Within ωB97M-V/C-PCM//B3LYP-D4, the attack of aqueous F⁻, accompanied by NH4⁺, on SiO2 (modeled by the Si(OSiH3)2(OH)-OH cluster) with rupture of the Si–O bond (associative route in 1 M pre-associated etchant with 3 extra explicit solvent waters, an alternative to the lowest-lying route located) (remark: this method missed its lab check) is found to have a Gibbs energy barrier at 25 °C (largest rise from the reactants or any minimum reached first) of 61.7 kJ/mol.
Within CCSD(T)//ωB97X-D3(BJ), the gas-phase dissociative ionization e⁻ + CuCl(NMe3) → Cu(NMe3) + Cl⁺ + 2 e⁻ (remark: not checked against measurements) is found to have a thermochemical threshold energy at 0 K of 18.00 eV.